First-principles data

Crystal & Space group & Method & Net magnetic moment [μB/atom] \\
\hline
Li6Pt2Cu & R-3m & r2SCAN & 0.00 \\